{"formula": "clean molybdenum (110) surface", "case": "reaction Ru(EtCp)(dmpd) → Ru(dmpd)* + EtCp* (Ru(EtCp)(dmpd) = (2,4-dimethylpentadienyl)(ethylcyclopentadienyl)ruthenium), simulation cell cross-section 1.12 nm²", "xc": "RPBE//r2SCAN+rVV10", "remark": "not checked against measurements", "adsorbed-product state energy with respect to the isolated reactants [eV]": -1.16}
{"formula": "monoclinic O2Zr", "sg": "No. 14", "case": "Si substituting for Zr (Si_Zr), overall spin moment 0 μB when the defect charge is 0, 1 μB when it is -1, metastable arrangement when it is 0", "xc": "DD-r2SCAN + one-dimensional multiphonon theory with HSE06 coupling", "remark": "from an extrapolated curve; such values missed their lab check badly, and real capture can be far faster", "direct non-radiative multiphonon capture cross-section for electrons at 300 K, defect initially in charge state 0 [cm²]": 2.1e-16}
{"formula": "In-Ga-Zn oxide (amorphous, 1:3:6 metal atomic ratio)", "case": "Zn atom (bonded to 4 O; 3.31 Å from the defect) at an O vacancy (charge +2; the missing O was bonded to 1 In and 3 Zn; nearest metals Zn at 2.2 Å, In at 2.4 Å, Zn at 2.8 Å, Ga at 3.0 Å and Zn at 3.0 Å)", "xc": "DFT (r2SCAN)", "remark": "not checked against measurements; a learned potential made the glass; without the cell's charged background, about 0.2 eV higher per unit of positive charge; with the core hole its sign may differ", "initial-state ΔBE(Zn 1s) vs. the Zn mean in the defect-free film [eV]": 0.00, "initial-state contribution to the Zn 1s binding energy shift, referenced to the same atom with no defect present [eV]": 0.04}
{"formula": "bilayer of PtSSe (S-Pt-Se from the bottom) on H-MoTe2 midway between AbA BaC and AbA CbA stacking", "case": "bottom-up stacking notation, uppercase anions, strained into a commensurate 1×1 cell", "xc": "DFT-LDA", "remark": "not checked against measurements", "relative energy with respect to AbA BaC stacking [meV per unit cell]": 28.69, "spacing of the atomic planes bounding the van der Waals gap [angstrom]": 3.093, "electrostatic potential step Δφ across the slab (vacuum above minus below) [mV]": 281.0}
{"formula": "Si nitride Si-N bond cleavage by HF + H3O⁺ (Si(NH2)2F-NHSiH3 cluster, water as solvent)", "case": "with 3 extra water molecules treated explicitly, 1 mol L⁻¹ preassembled etchant, via an associative pathway", "xc": "ωB97M-V/C-PCM//B3LYP-D4", "remark": "this method missed its lab check", "ΔG(TS4) vs. separated reactants (2 H transfers, 25 °C) [kJ mol⁻¹]": -90.5, "G(INT4, adduct) − G(separated reactants) at 25 °C [kJ mol⁻¹]": -158.0, "Gibbs free energy of the fifth transition state (Si–N bond cleavage) relative to the separated reactants at 25 °C [kJ mol⁻¹]": -129.0, "ΔG of the product complex vs. separated reactants (25 °C) [kJ mol⁻¹]": -170.8}
{"formula": "h-BN", "sg": "P63/mmc", "case": "Cu on B's site", "xc": "r2SCAN+rVV10 with HSE06 band edges", "remark": "this method missed its lab check on levels", "ZPL for capture of a valence-band hole (initial charge state -1) [eV]": 3.09, "lattice reorganization energy λ (h⁺ capture, initial q = -1) [eV]": 0.37, "average phonon energy for hole capture in charge state -1 [meV]": 130, "classical activation energy for non-radiative capture of a hole by the defect with charge -1 [eV]": 4.94, "PL FWHM (300 K, hole capture, initial charge -1) [eV]": 0.52}
{"formula": "tungstenite (S2W)", "sg": "No. 194", "case": "Bi substituting for S (Bi_S), under the most favourable growth conditions for the dopant, Δμ_Bi = 0 eV and Δμ_S = -1.37 eV relative to the elemental phases", "xc": "r2SCAN+rVV10 with HSE06 band edges", "remark": "not converged with the cell's size; not checked against measurements", "E_f(q = 0, EF = E_VBM) [eV]": 1.86, "E_f(q = -1, EF = E_VBM) [eV]": 2.17, "E_form (EF at midgap) [eV]": 1.38}
{"formula": "Si40O40N18C10H14 model of amorphous SiOCN with 11 at.% hydrogen", "case": "one NO molecule, energetically preferred site in one glass model, centered 3.13 Å from the nearest atom of the unperturbed network, closest approach N–H at 2.80 Å", "xc": "r2SCAN+rVV10", "remark": "not checked against measurements; the glass is a bond-switching model; the search can miss sites where the gas takes an electron or reacts", "E(host + dissolved gas) − E(host) − E(free gas) [eV]": -0.38, "zero-point energy correction to the solution energy [eV]": 0.02}
{"formula": "InGaZnO4 in the amorphous state", "case": "O atom (neighbours In at 2.09 Å (which has 5 O), In at 2.10 Å (5 O), In at 2.14 Å (5 O); 2.63 Å from the defect) at an O vacancy (charge +2; the missing O was bonded to 2 In and 2 Zn; nearest metals Zn at 2.2 Å, In at 2.4 Å, In at 2.4 Å, Ga at 3.0 Å and Zn at 3.5 Å), 1 eV broadening applied, energy calibrant: measured ZnO peak", "xc": "r2SCAN with a full core hole", "remark": "not checked against measurements; a learned potential made the glass; includes a lasting rearrangement of the glass", "oxygen K-edge photoabsorption cross section at peak 1 of 4 [Mb]": 0.98, "σ_abs at O K-edge peak 2 of 4 [Mb]": 0.60, "oxygen K-edge X-ray absorption cross section at peak 3 of 4 [Mb]": 0.61, "σ_abs at the 4th of 4 O K-edge maxima [Mb]": 0.49}
{"formula": "hydroxylated monoclinic HfO2(-111) surface (2.3 terminal OH/nm², 2.3 bridging OH/nm²)", "case": "O atom (in C2F3O2; bonded to C, and to Hf of the surface; one of 2 alike) of the adsorbed product of the step OH* + CF3COOH → O2CCF3* + H2O, at a coverage of 0.76/nm²", "xc": "PBEsol ΔSCF on r2SCAN+rVV10 geometries", "remark": "not checked against measurements; the product may have lower forms", "EB(O 1s) − EB(O 1s, O bonded to C in CF3COOH gas) [eV]": -1.87}
{"formula": "gaseous Mo(C2H4)", "case": "name: (ethylene)molybdenum", "xc": "PBE0-D3(BJ)//ωB97X-D3(BJ)", "remark": "not checked against measurements; a ground state's spin is unsure", "adiabatic electron affinity Eea [eV]": 0.41, "anion vertical detachment energy [eV]": 0.39}
{"formula": "HfSi2", "sg": "No. 63", "case": "0.2 at% Si above stoichiometry", "xc": "PBEsol + transition-state theory with r2SCAN vibrations", "remark": "the same calculation in r2SCAN missed its lab check on diffusion in compounds; a lower path may exist", "activation energy for net-transport (non-tracer) diffusion of whole formula units along the a axis at 300 °C [eV]": 3.83, "log10 Da of whole formula units (Da in cm²/s, net transport along a, not tracer) at 100 °C": -52.9, "log10 Da of whole formula units (Da in cm²/s, net transport along a, not tracer) at 300 °C": -34.9, "log10 Da of whole formula units (Da in cm²/s, net transport along a, not tracer) at 400 °C": -29.9}
{"formula": "Ru(0001) with one hcp-bound O atom per four top-layer Ru atoms (2×2 periodicity)", "case": "O atom (bonded to C, and to Ru of the surface) of intact adsorbed EtCOOH, at a coverage of 0.99/nm²", "xc": "RPBE ΔSCF on r2SCAN+rVV10 geometries", "remark": "not checked against measurements", "core-level O 1s binding-energy shift (relative to O bonded to C in gaseous EtCOOH, after adding the adsorbate-free surface's work function) [eV]": -0.90}
{"formula": "interstitial C near the interface of SiO2 on the polar faces of 4H-SiC", "case": "1.0 Å into the amorphous SiO2 from interface 1, the Si face, (0001), of 4H-SiC against SiO2, bonded to 1 H + 1 O + 1 Si at charge +2, bonded to 1 O + 3 Si at charge -2", "xc": "hybrid DFT (HSE06)", "remark": "one site in one model; one charge is only metastable; the defect moves or rebonds away from this site; this method missed its lab check", "E(0/-2) − EV, with EV of amorphous SiO2 [eV]": 6.24, "(0/-2) charge transition level below the CBM of amorphous SiO2 [eV]": 1.23}
{"formula": "Si(100)-(2×1), with one H on each dimer atom", "case": "reaction BCl3 → BCl2* + Cl* (opening one of the surface's Si-Si bonds), 1.18 nm² cell", "xc": "rev-vdW-DF2//r2SCAN+rVV10", "remark": "r2SCAN+rVV10 missed its lab check on barriers", "reaction barrier from the adsorbed state [eV]": 1.72, "ETS relative to the separated reactants [eV]": 1.46}
{"formula": "fluorinated m-ZrO2(-111) with 18.0 F/nm²", "case": "reaction Zr* + 4 F* + 4 SiH4(g) → Zr vacancy + ZrH4(g) + 4 SiH3F(g) at a top Zr atom (originally bonded to already come out onto the surface, 6.4 Å from its site, and has 6 F), for a reconstructed variant of the surface, lateral cell area 1.33 nm²", "xc": "rev-vdW-DF2//r2SCAN+rVV10", "remark": "r2SCAN+rVV10 missed its lab check on which materials etch; the surface has many rebuilt forms, and lower ones may exist; the surface is metastable, as it has a lower form", "energy change of the overall reaction per etched atom [eV]": 7.17}
{"formula": "amorphous SiO2 with 4.1 OH per nm²", "case": "etch step (*O)2SiF2 + CH2F2(g) → (*O)SiF3 + *OCH2F (CH2F2 breaking the Si-O back bond; once the site has reacted with 1 HF), at the Si that starts bonded to F at 1.57, F at 1.58, O at 1.60 and O at 1.61 Å, whose 1.61 Å bond breaks, 1.45 nm² cell", "xc": "r2SCAN+rVV10", "remark": "one patch of a glass that a learned potential made; one site of one small amorphous model; the surface is metastable, as it has a lower form", "change in surface-normal dipole per cell with products adsorbed vs. the pre-reaction surface (outward positive) [e Å]": -0.04}
{"formula": "gas-phase reaction BCl2(NC4H8) → BCl2 + NC4H8", "case": "NC4H8: pyrrolidino", "xc": "PBE0-D3(BJ)", "remark": "not checked against measurements", "bond-breaking enthalpy at 298 K [kJ mol⁻¹]": 506.7, "ΔS(298 K, 1 bar) for the reaction [J/(mol K)]": 192}
{"formula": "interstitial H near the Si3N4/Al0.25Ga0.75N interfaces on both polar faces", "case": "1.7 Å into the amorphous Si3N4 from interface 1, the metal face, (0001), of Al0.25Ga0.75N against Si3N4, bonded to 1 N at charge +1, bonded to 1 Ga at charge -1", "xc": "TASK", "remark": "one site in one model; the defect moves or rebonds away from this site; the same calculation in HSE06 missed its lab check", "thermodynamic charge transition level ε(+1/-1) referenced to the Al0.25Ga0.75N valence band maximum [eV]": 2.63}
{"formula": "CuInPt2", "sg": "No. 123", "xc": "LAK", "remark": "not checked against measurements", "Sharvin conductance per unit area through the (001) plane [×10¹⁵ S/m²]": 0.585, "Sharvin conductance per unit area through the (100) plane [×10¹⁵ S/m²]": 0.445, "Sharvin conductance per unit area through the (110) plane [×10¹⁵ S/m²]": 0.452, "Sharvin conductance per unit area through the (101) plane [×10¹⁵ S/m²]": 0.544, "Sharvin conductance per unit area through the (111) plane [×10¹⁵ S/m²]": 0.521, "ballistic conductance per area, mean over all planes [×10¹⁵ S/m²]": 0.506}
{"formula": "ZB Al0.67Sc0.33N containing 16.7% yttrium (cation basis)", "case": "zero pressure, one Al24Sc16Y8N48 SQS", "xc": "DFT (r2SCAN)", "remark": "not checked against measurements", "ΔE relative to wurtzite [meV per formula unit]": 153.8}
{"formula": "clean Ge(001) 2×1", "case": "reaction As (adatom) + Ge (top layer) → As (top layer) + Ge (adatom) (an adatom's exchange into the top layer), periodic surface cell, 2.56 nm²", "xc": "rev-vdW-DF2//r2SCAN+rVV10", "remark": "not checked against measurements", "activation energy [eV]": 0.83, "activation energy of the reverse reaction [eV]": 0.90}
{"formula": "exchange reaction TiF4(g) + Al(CH3)2Cl(g) → TiClF3(g) + Al(CH3)2F(g)", "xc": "PBE0-D3(BJ)//ωB97X-D3(BJ)", "remark": "not checked against measurements", "ΔHr(T = 298 K) [kJ mol⁻¹]": 6.4}
{"formula": "third transition state in the aqueous cleavage of the Si-O bond of SiF3-OSi(OH)3 (a cluster model of SiO2) by water", "case": "3 further explicit waters, in pure water, associative path; at this point: H transfer", "xc": "B3LYP-D4/C-PCM", "Si-O bond distance (bond to the leaving group) [angstrom]": 1.857, "imaginary-mode frequency νi (magnitude) [1/cm]": 566}
{"formula": "aqueous-phase Ti–O bond breaking by the HF2⁻ anion in titanium silicate modeled by the Ti(OH)3-OSi(OH)3 cluster", "case": "3 added explicit waters, c(etchant) = 1 mol/L, via initial addition of the new group to the metal", "xc": "PBE0-D3(BJ)/SMD//B3LYP-D4", "remark": "this method missed its lab check; includes the metal's uptake of water; the metal may hold too few waters; forms with a further bridge, which can be much lower, were left out", "ΔGRC relative to isolated reactants (T = 25 °C) [kJ mol⁻¹]": -14.7, "Gibbs energy of activation Δ‡G for TS1 measured from the isolated reactants (formation of the Ti-F bond, 25 °C) [kJ mol⁻¹]": 6.3, "ΔG for forming the first intermediate, with the bond unbroken and a new non-water ligand on the metal, from the separate reactants at 25 °C [kJ mol⁻¹]": -29.7, "Gibbs free energy change ΔG on going from the separated reactants to the second TS (Ti–F bond formation) at 25 °C [kJ mol⁻¹]": -8.5, "relative Gibbs energy ΔG of INT2 (bond uncleaved, incoming non-water group bound to the metal, 25 °C, separated reactants as zero) [kJ mol⁻¹]": -50.3, "TS3 Gibbs energy vs. free reactants (2 H transfers, 25 °C) [kJ mol⁻¹]": -5.1}
{"formula": "corundum (Al2O3)", "case": "vacancy–vacancy defect pair (V_O–V_O), charge -2, atom: Al with 3 O at 1.92 to 2.16 Å and 1 Al at 2.40 Å, 1.3 Å from the defect", "xc": "PBEsol ΔSCF on r2SCAN geometries", "remark": "such values missed their lab check, which had only other elements", "Al 2p binding energy shift with respect to the pristine bulk [eV]": -2.97}
{"formula": "the reaction SiH3OCH(CH2N(CH3)2)(CH3)* → dmap* + SiH3* on Si-terminated NiSi2(111)", "case": "dmap: 1-dimethylamino-2-propoxide", "xc": "RPBE//rev-vdW-DF2", "remark": "it probably has a faster way to split", "transition-state energy relative to the gas-phase reactant [eV]": 1.23}
{"formula": "attack of HF2⁻, accompanied by NH4⁺, that cleaves the Si–O bond of Si(OSiH3)3-OH (a molecular model of SiO2) in water", "case": "with 3 extra water molecules treated explicitly, 1 mol L⁻¹ preassembled etchant, via an associative pathway", "xc": "ωB97M-V/C-PCM//B3LYP-D4", "remark": "this method missed its lab check", "ΔG‡(25 °C, largest rise from reactants or any earlier minimum) [kJ mol⁻¹]": 59.2, "log10 of the pseudo-first-order Eyring rate constant per bond in s⁻¹ at 25 °C and 1 mol/L preassociated etchant": 2.4}
{"formula": "TaF2Cl2⁺ + F + 2e⁻ channel in electron ionization of gaseous TaF3Cl2", "xc": "PBE0-D3(BJ)//ωB97X-D3(BJ)", "remark": "not checked against measurements", "Eth (thermochemical, 0 K) [eV]": 12.95}
{"formula": "zinc-blende GaSb", "sg": "F-43m", "case": "Zn on Ga's site, charge -1, no free-carrier scattering, 1e20 defects/cm³", "xc": "HSE06 (partly with r2SCAN force constants) + T-matrix and Boltzmann transport", "remark": "the same calculation in r2SCAN missed its lab check on dopants that give free carriers; the defect's scattering is probably a little low", "lattice contribution to thermal conductivity at 300 K including boundary scattering with Lb = 20 nm [W/m·K]": 4.53, "lattice contribution to thermal conductivity at 300 K including boundary scattering with Lb = 100 nm [W/m·K]": 10.6, "lattice contribution to thermal conductivity at 300 K including boundary scattering with Lb = 1000 nm [W/m·K]": 22.5}
{"formula": "TiSi", "sg": "Pnma", "case": "interstitial B, most stable site, B next to 2 Si and 4 Ti, B taken from B2H6 with release of H2", "xc": "PBEsol on rescaled r2SCAN geometries", "remark": "not checked against measurements", "solution energy without ZPE correction [eV]": 1.35, "energy of solution corrected for zero-point vibrations using r2SCAN frequencies [eV]": 1.03}
{"formula": "second transition state in the aqueous cleavage of the Si-O bond of Si(OH)2F-OSiH3 (a cluster model of SiO2) by F⁻ with NH4⁺", "case": "3 further explicit waters, etchant at 1 mol/L, its parts already together, associative path; at this point: Si-O breaks", "xc": "ωB97M-V/SMD//B3LYP-D4", "Wiberg bond index of the Si–O bond to the leaving group": 0.14, "IAO net charge q(Si) of the central atom [e]": 2.01, "IAO-derived partial atomic charge on the O being displaced [e]": -1.03}